| Compound | Symmetry | Method | Result |
|---|---|---|---|
| WSi | P213, cubic | DFT-r2SCAN | average vacancy-set energy 1.89 eV |
| Ni5IrIn3Sn3 | Pmm2, orthorhombic | DFT-r2SCAN | calculated band gap 0.0 eV |